Simulation summary

BaMg3Au2 (P6/mmm, no. 191) by r²SCAN => Ba-5d N(E_F) per eV per Ba atom 0.86, Au-5d N(E_F) per eV per Au atom 0.046
Fe2P5O15 (Pc, no. 7) by r2SCAN+U => formation energy per atom -2.3 eV per atom
KNa2IrN2 (Pnnm, no. 58) by r²SCAN => m_e* 2.80 m_0
BaNi2Sn2 (P4/nmm) by r²SCAN => mean Ba Bader volume 25.2 Å^3, mean Ni Bader volume 17.9 Å^3, mean Sn Bader volume 25.0 Å^3
cubic Laves phase ScNi2 by r²SCAN => plasma frequency 3.40 eV, rms band velocity at the Fermi level 3.08 ×10⁵ m/s, bulk resistivity × electron mean free path 14.2 ×10⁻¹⁶ Ω m²
ZrMo2 (P63/mmc, no. 194) by r²SCAN => absorption cross section per particle volume (C_abs/V) for a small sphere immersed in water, 400 to 700 nm 9.9 μm²/μm³, absorption cross section per particle volume (C_abs/V) for a small sphere immersed in water, 700 to 1350 nm 3.0 μm²/μm³
VMo2S4 (C2/c, no. 15) by HSE06 => calculated E_gap 1.1 eV
Sr2YbOsO6 (P21/c, no. 14) by r²SCAN => m_e* 8.80 m_0
Y4TeS3 (P63/mmc, no. 194) by r²SCAN => nearest-neighbour Y–S distance 2.73 angstrom, nearest-neighbour Y–Te distance 3.10 angstrom
RbCeGeS4 (P21/m) by r2SCAN+rVV10 => mean Rb Bader volume 28.0 Å^3, mean Ce Bader volume 20.4 Å^3, mean Ge Bader volume 12.1 Å^3, mean S Bader volume 31.6 Å^3
BaMnUO6 (P312, no. 149) by r2SCAN+U shifted to the HSE06 gap => real part of the refractive index at 589 nm with the electric field perpendicular to c 2.22, refractive index n_c at 589 nm 2.01
SrPd2In2 (C2/m, no. 12) by r²SCAN => plasma frequency 4.61 eV, rms band velocity at the Fermi level 6.54 ×10⁵ m/s, bulk resistivity × electron mean free path 16.2 ×10⁻¹⁶ Ω m², minimum plasma frequency 3.63 eV, maximum plasma energy ħω_p 5.03 eV, resistivity scaling figure of merit ρλ for the best axis 13.9 ×10⁻¹⁶ Ω m²